DFT results

α-aluminium oxide [No. 167], pair made of the aluminum vacancy and aluminum-site carbon (VAl–CAl), charge 0, spin 1, about C1 symmetry, nucleus: O with 4 Al at 1.86 to 2.04 Å, 6.26 Å from the atom with the most spin by HSE06 (remark: the ground state is unsure) → ¹⁷O HFC principal value A<sub>ii</sub> (lowest in magnitude) -2.59 MHz, intermediate-magnitude principal value of the ¹⁷O hyperfine tensor -2.61 MHz, ¹⁷O HFC principal value A<sub>ii</sub> (greatest in magnitude) -35.9 MHz, core contribution to the ¹⁷O Fermi contact term 9.08 MHz
gaseous Ru(CO)2(PH3), name: dicarbonyl(phosphine)ruthenium by PBE0-D3(BJ)//ωB97X-D3(BJ) (remark: not checked against measurements) → IE_v 6.90 eV, adiabatic ionization energy 6.75 eV, E(neutral) − E(anion) with both at the neutral equilibrium geometry 0.97 eV, adiabatic electron affinity EA_ad 1.30 eV, anion VDE 1.74 eV
rutile stannic oxide, tin-site magnesium (MgSn), defect charge of -2 by PBEsol → on-site force constant of Mg along the softest direction 7.5 eV/Å², intermediate principal value of the onsite force-constant tensor Φ<sub>ii</sub> of the magnesium atom 8.7 eV/Å², on-site IFC of Mg (stiffest axis) 12.5 eV/Å²
an O vacancy near the interface of amorphous Al2O3 on amorphous In3GaZn2O8, 6.8 Å into the amorphous In3GaZn2O8 from interface 1, at a site bonded to 1 Ga + 1 In + 2 Zn by HSE06 (remark: one site in one model) → total spin magnetisation in charge state +1 1 μ_B, shortest Zn···Zn separation across the vacancy, charge state +1 2.71 Å, largest atomic Hirshfeld spin population, on Zn, charge state +1 0.31 μ_B
the reaction CO2* → CO* + O* on Rh(111) precovered with 6.0 CO per nm², 1.01 nm² cell by r2SCAN+rVV10//rev-vdW-DF2 (remark: not checked against measurements; the slab's lower magnetic state isn't used) → Δ<sub>r</sub>E for separately adsorbed species -0.38 eV
amorphous InGaZnO_x (In/Ga/Zn molar ratio 1/1/2), In atom (bonded to 6 O; 3.89 Å from the defect) at an O vacancy (charge 0; the missing O was bonded to 2 In and 2 Zn; nearest metals Zn at 1.7 Å, In at 2.0 Å, In at 2.1 Å, Zn at 2.4 Å and In at 3.2 Å) by HSE06 on r2SCAN geometries (remark: such values missed their lab check, which had only other elements; a learned potential made the glass) → quadrupole coupling constant C_Q of ¹¹⁵In 230 MHz
gas-phase dissociation Sn(vinyl)3⁻ → Sn(vinyl)2 + C2H3⁻ by ωB97M-V//ωB97X-D3(BJ) (remark: not checked against measurements) → ΔE of dissociation at 0 K 3.12 eV
Cu_S defect in a free-standing 2H-WS<sub>2</sub> monolayer by rev-vdW-DF2 → favoured charge state q for E<sub>F</sub> in the middle of the gap 0.00 e
interstitial H at the coincidence interface of Pnma NiSi(010) with Ta-terminated WC-type TaN(0001), one solute atom per 1.42 nm², matched at 5:19 surface cells, rotated by 7.4°, TaN strained by 3.5% and -3% by RPBE (remark: not checked against measurements; an idealized interface, with no sites tried inside the TaN) → energy of the solute at its most stable segregation site minus that at an interstitial site in bulk NiSi -1.19 eV
amorphous InGaZnO_x (In/Ga/Zn molar ratio 4/1/1), Ga atom (bonded to 5 O; 3.60 Å from the defect) at interstitial H (charge -1; as H on metal; nearest metals In at 1.8 Å, In at 2.1 Å, Zn at 2.2 Å, Zn at 2.8 Å and Ga at 3.0 Å) by r2SCAN (remark: such values missed their lab check; a learned potential made the glass; the structure isn't a minimum in HSE06; usually not the lowest form at this charge) → ⁷¹Ga quadrupolar coupling constant C_Q -11.4 MHz, electric field gradient asymmetry parameter 0.75
clean Al(111), Cl atom (in ClH2Si; bonded to Si, and to Al of the surface) of reacted SiH2Cl2 (split into ClH2Si (on Al) and Cl (on Al)), θ = 0.91 nm⁻² by RPBE ΔSCF on r2SCAN+rVV10 geometries (remark: its lab check passed, but had no case like this; other products may be lower) → Cl 2p3/2 core-level binding energy relative to E<sub>F</sub> (calibrated against one experimental peak) 199.36 eV
solid C20H40Cl2N4Si2 (SMILES CC(C)(C)N1C=CN(C(C)(C)C)[Si]1(Cl)[Si]1(Cl)N(C(C)(C)C)C=CN1C(C)(C)C), molecular crystal in the P21/c structure, primitive cell of 4 formula units by r2SCAN+rVV10//rev-vdW-DF2 (remark: the same calculation in rev-vdW-DF2 missed its lab check on differences between like compounds) → E<sub>sub</sub> (no ZPE or thermal corrections) 140.5 kJ mol⁻¹, heat of sublimation at 298 K (approximated as static energy − 2RT) 135.5 kJ mol⁻¹